DFT results

Formula & Space group & System & Theory & Remark & Result \\
\hline
HfF₄ (bulk) & C2/c & etch reaction HfF4(s) + HNMe2(g) → HfF3(NMe2)(g) + HF(g) & HSE06-D3(BJ)//r²SCAN+rVV10 & only r2SCAN+rVV10 has a lab check's verdict & total reaction energy per atom removed 3.42 eV \\
Si-doped anatase TiO₂ (1 Si replacing Ti per 8 f.u.) & - & (001)-oriented film under 0% biaxial strain, space group P4̄2m, axes of the ideal anatase cell with a ≤ b, single domain, 0 K, constant strain & LDA & the same calculation in r2SCAN+rVV10 missed its lab check & cross-plane relative permittivity εr from the D–E chord between ±1 MV/cm 23.8; induced out-of-plane polarisation at a field of 1 MV/cm 2.02 μC/cm²; stored energy density U (E = 1 MV/cm, out of plane) 1.01 J/cm³ \\
amorphous InGaZnO4 of low density (5.24 g/cm³) & - & O atom (neighbours Ga at 1.84 Å (which has 3 O), Zn at 1.89 Å (4 O), Ga at 1.91 Å (4 O); 2.87 Å from the defect) at an O vacancy (charge +1; the missing O was bonded to 2 Ga and 1 Zn; nearest metals Ga at 1.6 Å, Ga at 1.8 Å, Zn at 2.0 Å, Zn at 3.1 Å and Ga at 3.7 Å) & r²SCAN & not checked against measurements; a learned potential made the glass; this form is never the stable one in HSE06 & A_iso(¹⁷O) -53.6 MHz; smallest-magnitude principal value of the ¹⁷O hyperfine tensor -41.5 MHz; principal ¹⁷O HFCC (middle in magnitude) -42.1 MHz; ¹⁷O hyperfine principal value (largest in magnitude) -77.3 MHz \\
RuAl(110) with a terrace F coverage of 4.0 nm⁻² & - & etch step *AlF + *F → AlF2(g) (the Al is an adatom, and takes F from the terrace), surface area of 1.00 nm² per cell & rev-vdW-DF2//r²SCAN+rVV10 & not checked against measurements; a higher saddle may lie on the way; its electronic state is in doubt; r2SCAN+rVV10's magnetism here may be an artefact & barrier height 0.16 eV; reverse barrier height referenced to the adsorbed products 0.58 eV \\
molybdenum interstitial in amorphous Ta₄N₅ & - & relaxation started from the biggest holes in the network, averaged over sites & PBEsol on r²SCAN geometries & not checked against measurements; a learned potential made the glass; the glass settled further at some sites & E_sol (ref. bulk Mo) 0.64 eV \\
bare Si(100), with buckled dimers (p(2×2)) & - & gain peak (mostly the N-C stretch of CH2 bonded to C and N) in the infrared difference spectrum (after less before, reacting groups only, field normal to the surface, 20 cm-1 line width) of the step Hf(NEtMe)4 → Hf(NEtMe)3* + NEtMe*, 1.2 nm² cell & r²SCAN+rVV10 & not checked against measurements; this method's intensities are noisy on Si and Ge, and weak ones by twofold or more; the product may have lower forms & integrated absorption intensity A gained per cell, as for one IR line of equal height 24 km/mol \\
gaseous InCl(OH) & - & name: chloro(hydroxo)indium & ωB97M-V//ωB97X-D3(BJ) & not checked against measurements & VIE 8.90 eV; IE_ad 7.90 eV; E(neutral) − E(anion) with both at the neutral equilibrium geometry 2.31 eV; adiabatic electron affinity (AEA) 2.94 eV; vertical photodetachment energy of the anion 3.42 eV \\
free pair of neutral arsenic and palladium atoms & - & lowest state found, V(r)/(Z_1Z_2e²/4πε_0r) & scalar-relativistic r²SCAN & not checked against measurements & φ(r = 1.3 Å) 0.00227; φ(r = 1.4 Å) 0.00145; φ(r = 1.5 Å) 0.000891; φ(r = 1.6 Å) 0.000497; φ(r = 1.8 Å) 4.05e-05; φ(r = 2 Å) -0.000158 \\
N in place of one Rh atom 1.2 Å below the Rh(110) surface & - & N relaxes off the site & rev-vdW-DF2 & this method missed its lab check on pure metals; metastable, as a structure with a displaced host atom lies lower & E_form(N_Rh) with respect to NH₃(g) − 3/2 H₂(g) and solid Rh 1.74 eV; ΔE_seg (this site minus the equivalent site at 5.2 Å depth) -1.66 eV \\
amorphous In-Zn oxide (In:Zn = 5:1) & - & O atom (bonded to 4 In; 2.73 Å from the defect) at interstitial H (charge -1; as a hydroxyl; nearest metals In at 2.4 Å, In at 2.6 Å, In at 2.6 Å, In at 2.9 Å and In at 3.0 Å) & LAK on r²SCAN geometries & such values missed their lab check; a learned potential made the glass; it may ionize in a larger cell; metals trap two of the electrons, and in HSE06 such forms are almost never as stable as charge +1; includes a lasting rearrangement of the glass & ¹⁷O QCC (C_Q) -2.01 MHz \\
wet-etch step in which aqueous OH⁻ breaks the Si-O bond of SiF₂-O in a SiF₂O(SiH₂O)₂ ring model of strained SiO₂ & - & associative pathway, 3 additional explicit waters, etchant concentration 1 mol/L & PBE0-D3(BJ)/SMD//B3LYP-D4 & this method missed its lab check; the change with temperature is unreliable & log₁₀(k_TST/s⁻¹) per bond (80 °C, [etchant] = 1 M) 6.4 \\
parallel bilayer of WS2 on MoS2 midway between AbA BcB and AbA CaC stacking & - & sites bottom → top, anions uppercase, strained to one lattice, vertical D-field applied and quoted as D/ε_0, + = up, ions fixed & rev-vdW-DF2 & not checked against measurements & total energy minus that of AbA BcB stacking in an applied vertical field of 2 V/nm 14.71 meV per unit cell \\
gas-phase reaction Al(N(CH3)2)F2 → AlF2 + N(CH3)2 & - & - & r²SCAN-D4//PBE0-D3(BJ) & not checked against measurements & reaction enthalpy at 298 K 360.4 kJ mol⁻¹ \\
Ir(CH₃)F₅* + H* → IrF₅* + CH₄* step on the (110) surface of IrAl with mixed Al/Ir termination & - & - & harmonic transition-state theory on rev-vdW-DF2 & this method missed its lab check on barriers; only an estimate, as no saddle converged & log10 of the forward rate coefficient in s⁻¹ per surface site at 200 °C, for unit coverages of the reactants 0.6; log10 of the forward rate coefficient in s⁻¹ per surface site at 300 °C, for unit coverages of the reactants 3.1; log10 of the forward rate coefficient in s⁻¹ per surface site at 400 °C, for unit coverages of the reactants 4.8; log10 of the reverse rate coefficient in s⁻¹ per surface site at 300 °C, for unit coverages of the reacting species -7.9 \\
GaN & - & nitrogen–aluminum complex (Nᵢ–Al_Ga), charge -1, C1 symmetry, local vibrational mode: the 2nd highest of 8 & RPBE at r²SCAN's lattice & - & wave number within the harmonic approximation 790 cm^-1 \\
gaseous Se(hmds)2 & - & hmds: bis(trimethylsilyl)amido & PBE0-D3(BJ) & - & Se-N bond distance, center to ligand 1.856 angstrom; IAO atomic charge at the Se center 0.46 e; QTAIM charge on the central Se 0.70 e \\
5-layer stack of BN in Ab Bc Cb Bc Cb stacking & - & stacking written from the bottom layer up, anion sites capitalized & LDA & not checked against measurements & perpendicular separation of neighbouring atomic planes across the gap between layers 1 and 2 from the bottom 3.228 angstrom; perpendicular separation of neighbouring atomic planes across the gap between layers 2 and 3 from the bottom 3.253 angstrom; perpendicular separation of neighbouring atomic planes across the gap between layers 3 and 4 from the bottom 3.247 angstrom; perpendicular separation of neighbouring atomic planes across the gap between layers 4 and 5 from the bottom 3.247 angstrom \\
non-crystalline In–Ga–Zn oxide with [In]:[Ga]:[Zn] = 5:1:3 & - & O atom (bonded to 2 In, 1 Ga and 1 Zn at 1.89 to 2.12 Å), pristine, quenched model 3 & r²SCAN & such values missed their lab check; a learned potential made the glass; the sign means little, as η is near 1 & ¹⁷O QCC (C_Q) -2.51 MHz; EFG tensor asymmetry 0.99 \\
osmium vacancy at the aluminum-terminated (111) face of OsAl in the CsCl structure & - & bulk-truncated surface, most stable termination & r²SCAN & not checked against measurements; may depend on the cell's size; uses lower magnetic states in which it wasn't relaxed; this ideal face wouldn't be stable in equilibrium & 300 °C effective formation energy referred to the bulk crystal at stoichiometry -0.95 eV \\
amorphous In-Ga-Zn oxide (In:Ga:Zn = 5:1:6) & - & Zn atom (bonded to 5 O at 1.97 to 2.10 Å), defect-free, quenched sample 4 & HSE06 on r²SCAN geometries & such values missed their lab check; a learned potential made the glass; the sign means little, as η is near 1 & ⁶⁷Zn NQCC (C_Q) 21.5 MHz \\
baddeleyite (O₂Zr) & - & carbon on the oxygen site (C_O), charge +1, spin 1/2, on the O site with 3 Zr at a mean 2.09 Å, about C1 symmetry, nucleus: Zr with 7 O at 2.04 to 2.31 Å, 3.22 Å from the atom with the most spin & PBEsol on HSE06 geometries & this charge is never the stable one; the isotropic part is numerically unsure by about 3 MHz; the isotropic part lacks core polarization & a_iso(⁹¹Zr) -13.2 MHz \\
Pb-type Si dangling bond (•Si≡Si3) near the interface between Si(001) and nitrided SiO₂ & - & 1.4 Å on the Si side of interface 1, EF − E_VBM(Si) = 0, against free H₂ molecules & HSE06 & one site in one model; not checked against measurements & E_f from the H-passivated site, q = +1 1.28 eV; E_f from the H-passivated site, q = 0 1.20 eV; E_f from the H-passivated site, q = -1 2.02 eV \\
(0001)-oriented β-Si₃N₄ with surface concentrations of 6.0 × 10¹⁴ NH₂/cm² and 6.0 × 10¹⁴ NH/cm² & - & I atom (in H7HfIN3Si; bonded to Si) of the adsorbed product of the step Hf-N-H* + SiH2I2 → Hf-N-SiH2I* + HI (earlier: HfCl4 binds at N-H and loses Cl as HCl, then NH3 replaces the grafted group's Cl with NH2, releasing HCl (three times)), at a coverage of 0.67/nm² & r²SCAN+rVV10 & the product may have lower forms & length of the I–Si bond 2.55 angstrom; perpendicular height above the outermost heavy atom of the adsorbate-free substrate 2.9 angstrom \\
interstitial hydrogen near the interface of a pseudomorphic Si₀.₇₅Ge₀.₂₅ layer on Si(001) & - & 6.8 Å into the Si from interface 1, bonded to 2 Si at charge +1, bonded to 1 Si at charge -1 & HISS & one site in one model; a metastable level in HSE06; the same calculation in HSE06 missed its lab check & thermodynamic charge-state transition energy (+1/0) from the valence band top of Si₀.₇₅Ge₀.₂₅ 0.90 eV; thermodynamic charge-state transition energy (0/-1) from the valence band top of Si₀.₇₅Ge₀.₂₅ 0.64 eV \\
gas-phase dissociative ionization e⁻ + FeCpH → FeH⁺ + Cp + 2 e⁻ & - & - & CCSD(T)//ωB97X-D3(BJ) & not checked against measurements & thermodynamic energy threshold E_thr at 0 K 11.47 eV \\
amorphous indium gallium oxide with an atomic In:Ga ratio of 3:1 & - & O atom (bonded to 3 In; 3.33 Å from the defect) at an O vacancy holding one H (charge +1; as H on metal; the missing O was bonded to 3 In and 1 Ga; nearest metals Ga at 1.7 Å, In at 2.2 Å, In at 2.5 Å, Ga at 3.3 Å and In at 3.4 Å) & r²SCAN & not checked against measurements; a learned potential made the glass; without the cell's charged background, about 0.2 eV higher per unit of positive charge; with the core hole its sign may differ & O 1s XPS binding energy shift (initial-state approximation) referenced to the mean of all O sites in the defect-free film -0.24 eV; initial-state chemical shift of the O 1s XPS binding energy from the same atom's defect-free value 0.01 eV \\
tetragonal (P42/nmc) HfO2 with V on 12.5% of the cation sites and compensating vacancies on 3.12% of the cation sites & - & stress-free, one quasi-random Hf27V4O64 cell & r²SCAN+rVV10 & the tetragonal cell is distorted, and is tetragonal only on average & mean net Bader charge of V 2.33 e; mean net Bader charge of Hf 2.73 e; mean net Bader charge of O -1.30 e \\
CH3CCH adsorbed on Ru(10-11) & - & - & RPBE//rev-vdW-DF2 & the same calculation in rev-vdW-DF2 missed its lab check on binding energies & G_ads (harmonic), 10 Pa, 200 °C -1.05 eV; G_ads (harmonic), 10 Pa, 300 °C -0.79 eV; G_ads (harmonic), 10 Pa, 400 °C -0.53 eV \\
non-crystalline In–Ga–Zn oxide with [In]:[Ga]:[Zn] = 3:1:2 & - & In atom (bonded to 5 O; 2.69 Å from the defect) at interstitial H (charge +1; as a hydroxyl; nearest metals In at 2.6 Å, In at 2.7 Å, In at 2.7 Å, Zn at 2.9 Å and Ga at 3.0 Å) & HSE06 on r²SCAN geometries & such values missed their lab check, which had only other elements; a learned potential made the glass; the structure isn't a minimum in HSE06 & ¹¹⁵In quadrupolar coupling constant C_Q 215 MHz \\
rhodium interstitial in amorphous Si₃N₄ & - & total charge +2, EF halfway between the band edges, sample mean over cells with the metal at each cell's lowest-energy site & r²SCAN & not checked against measurements; a learned potential made the glass; the guest binds to a flaw of the glass in some cells & E_sol (ref. bulk Rh) 3.62 eV; E_sol (ref. free Rh atom) -1.79 eV \\
hydrogen-terminated 4H-SiC(0001̄) surface & - & reaction SiH2(g) + H* → SiH3* (insertion in a surface bond) at a surface C atom, A = 0.98 nm² per surface cell & ωB97M-V//r²SCAN+rVV10 & not checked against measurements; a structure isn't fully relaxed & transition-state energy relative to the separated reactants 0.33 eV \\
gas-phase dissociation InMe(nPr) → In(nPr) + CH3 & - & - & ωB97M-V//ωB97X-D3(BJ) & not checked against measurements & bond cleavage energy at 0 K 1.18 eV \\